## Pb2BrI3 in P3m1, neutral Br-on-Pb antisite defect (BrPb) (next to 3 Br and 3 I), 24-site supercell, all Δμ = 0 relative to the elemental phases
PBE+D3(BJ) results
formation energy: 2.65 eV

## LuTiB4 in Immm
DFT-LDA results
calculated band gap: 0.00 eV

## RbSrCl3 in Cmcm
DFT (PBE) results
mean electron effective mass: 0.43 electron masses

## NbPt2Si3 in Pmc21, As at the Si position (AsSi) (next to 1 Nb, 5 Pt and 2 Si), 1-in-12 replacement
DFT (PBE) results
remark: doubtful: it includes the strain energy of another functional's geometry
substitution energy: 0.66 eV

## Ca2FeO3Cl in P4/nmm
PBE+D3(BJ) results
remark: doubtful
density of states within about 0.4 eV of the Fermi level: 0.307 states/eV per atom
spin polarisation near the Fermi level: -58.14 %

## Ag2S in Cmcm, (100) slab, 7.0 Å slab
DFT-LDA results
ionization potential: 5.30 eV

## SnSiO4 in F222
SevenNet-l3i5+D3(BJ) (machine-learned potential) results
formation energy: -2.03 eV per atom

## Si3C2Ge in Imm2, (100) surface, 7.8 Å film
DFT (PBEsol) results
surface energy: 1.64 J/m²

## IrNi2Au in Pmmm
DFT (PBE) results
formation energy: 0.10 eV per atom

## Li2ScInO4 in I-4m2, (100) surface, 4.2 Å film
SevenNet-0 (machine-learned potential) results
surface energy: 0.68 J/m²

## MoP, (10-10) film, about 8 Å thick
DFT (PBE) results
density of states within about 0.2 eV of the Fermi level: 0.637 states/eV per atom

## CdZnSeS in I212121
DFT (PBEsol) results
formation energy: -0.65 eV per atom

## HfZrTiN3 in Imm2, (010) slab, 6.7 Å slab
DFT (r2SCAN) results
mean distance to the nearest neighbour: 2.156 Å
distance between the film's outermost nuclei: 4.633 Å
shortest distance between two atoms: 2.033 Å

## TaW6Mo in R-3m
BLYP results
density of states within about 0.4 eV of the Fermi level: 0.425 states/eV per atom

## cubic ReO3, vanadium at the Re position, 1-in-8 replacement
DFT (r2SCAN) results
lattice constant a: 3.752 Å
mean distance from the doped site to its 6 nearest neighbours: 1.885 Å
change in volume per atom: -1.034 %

## CaCuP in P63/mmc, neutral P monovacancy (VP), 24-site supercell, all Δμ = 0 relative to the elemental phases
WC results
remark: doubtful: it includes the strain energy of another functional's geometry
formation energy: 4.17 eV

## 2H-SnS2 in P-3m1, sheet, 4 layers
PBE+D3(BJ) results
calculated band gap: 1.42 eV
expt.: SnS2 (P-3m1): band gap = 2.27 eV (monolayer)

## W2MoReS8 in Pmm2, neutral W monovacancy (VW) (site 1 of 2), 24-atom supercell
rev-vdW-DF2 results
remark: doubtful
density of states within about 0.4 eV of the Fermi level: 0.541 states/eV per atom

## TaNbTe8 in P422, (100) slab, 13.0 Å slab
RPBE results
remark: doubtful: it includes the strain energy of another functional's geometry
surface energy: -0.06 J/m²

## SnGe4Te5 in Cm
SevenNet-l3i5 (machine-learned potential) results
remark: without LO-TO splitting
highest zone-center phonon frequency: 174 cm⁻¹

## Al3InAsSb3 in R3m, (11-20) surface, 13.0 Å film
DFT (PBEsol) results
surface energy: 0.89 J/m²

## GaN in I-4m2, Ge substituting for N, under -2.4% of biaxial strain in the (001) plane, 1 in 16
DFT (PBE) results
remark: doubtful: the moment doesn't fit the electron count, so bands are partly filled on this k-mesh
net spin moment of the cell: 0.809 μB
largest spin moment on one atom: 0.102 μB

## CsRb3H4 in Pm-3m
DFT (PBEsol) results
volume: 27.4 Å³ per atom

## BaHCl, film, in (100) orientation,, thickness ~9 Å, Sr replacing the outermost Ba atoms
DFT (PBEsol) results
height between the outermost atoms: 6.504 Å
distance from a replaced site to the nearest atom of the rest of the film: 2.356 Å

## Sc3InGa2N6 in C2/m
DFT (PBEsol) results
bulk modulus: 209 GPa

## BaSrTiO4 in I4mm, neutral Ba monovacancy (VBa), 35-site supercell, all Δμ = 0 relative to the elemental phases
DFT (PBEsol) results
formation energy: 8.09 eV

## Al3GaN4 in P63mc
DFT (PBE) results
density: 3.932 g/cm³
mean distance to the nearest neighbour: 1.910 Å
lattice constant a: 6.297 Å
lattice constant c: 5.084 Å
mean distance from Ga to its 4 nearest neighbours: 1.970 Å
mean distance from Al to its 4 nearest neighbours: 1.905 Å

## In2GaAs3 in P1
DFT (PBE) results
volume: 27.6 Å³ per atom

## Hf3ZrC3N in Pmmm, neutral C monovacancy (VC) (next to 4 Hf and 2 Zr), 32-site supercell, all Δμ = 0 relative to the elemental phases
revTPSS results
remark: doubtful: it includes the strain energy of another functional's geometry
formation energy: 1.59 eV

## CdGeP2 in R3m, (11-20) slab, 8.0 Å slab
DFT (PBEsol) results
mean distance to the nearest neighbour: 2.332 Å
distance between the film's outermost nuclei: 7.150 Å
shortest distance between two atoms: 2.216 Å

## Tl6TeO6 in R-3, (0001) surface, 3.7 Å film
DFT (PBE) results
mean distance to the nearest neighbour: 2.209 Å
distance between the film's outermost nuclei: 3.030 Å
shortest distance between two atoms: 1.972 Å

## GaAs, film, in (110) orientation,, thickness ~10 Å, Sb replacing the outermost As atoms
r2SCAN+rVV10 results
electron affinity: 4.12 eV